Computed values

Formula	Space group	Case	Functional	Result
MgYPt2	Fm-3m	-	GGA-PBEsol	elastic constant C44 35.95 GPa; Poisson's ratio (Hill average) 0.410; longitudinal speed of sound in a polycrystal 3.651 km/s; transverse speed of sound in a polycrystal 1.426 km/s; elastic Debye temperature 182.6 K
Ta3Ni2	I4/mmm	-	HSE06	density of states within about 0.4 eV of the Fermi level 0.566 states/eV per atom
Sc3CuZn3Si2	P-62m	(10-10) surface, 5.5 Å film	r²SCAN	density of states within about 0.2 eV of the Fermi level 0.564 states/eV per atom
breyite (CaSiO3)	P-1	Pd substitutional on Si (site 2 of 3), site fraction 1/6	HSE06	substitution energy 10.32 eV
SiBiTe3	-	sheet	GGA-PBEsol	ionization energy 5.29 eV
La2RhNi8Al	Cmmm	neutral Ni vacancy (next to 1 Al, 3 La, 7 Ni and 1 Rh), 36-site supercell, all Δμ = 0 relative to the elemental phases	PET-OMat-S (machine-learned potential)	defect formation energy 0.87 eV
HgSnS	P21/m	(010) face, t_film = 9.9 Å	r²SCAN	electron affinity 3.99 eV
V2Co	I4/mcm	-	GGA-PBEsol	volume 12.2 Å³/atom
MnGaSn	I4/mmm	(001) surface, 18.3 Å film	PBEsol+SOC	surface energy 0.94 J/m2
1T-CrTe2	-	isolated sheet, N = 2 layers	r²SCAN+rVV10	density of states within about 0.2 eV of the Fermi level 0.456 states/eV per atom; spin polarisation near the Fermi level 35.47 %; largest spin moment on one atom 3.066 μB
alpha-cristobalite GeO2	P41212	In substitutional on Ge, site fraction 1/8	r²SCAN+D3(BJ)	net spin moment of the cell 1 μB; largest spin moment on one atom 0.445 μB
Sc5MnCu4	P4/mmm	(110) surface, 9.0 Å film	HISS	density of states within about 0.2 eV of the Fermi level 0.561 states/eV per atom; spin polarisation near the Fermi level -12.76 %; largest spin moment on one atom 3.914 μB
Sc2S2Se	Immm	P substitutional on Se, site fraction 1/7	r²SCAN	lattice constant a 3.763 Å; lattice constant b 5.112 Å; lattice constant c 11.80 Å; mean distance from the doped site to its 4 nearest neighbours 2.687 Å; change in volume per atom -0.508 %
Mn6Rh5Pd	Cmmm	(010) face, t_film = 6.4 Å	HSE06	density of states within about 0.2 eV of the Fermi level 0.386 states/eV per atom; spin polarisation near the Fermi level -29.95 %; largest spin moment on one atom 4.413 μB
LaYBiTe	R3m	-	PET-MAD-S 1.6 (machine-learned potential)	lowest optical phonon at the zone centre (negative if imaginary) 89.14 cm⁻¹
TiCoSn	P63/mmc	(11-20) face, t_film = 8.8 Å	HSE06	calculated band gap 0.00 eV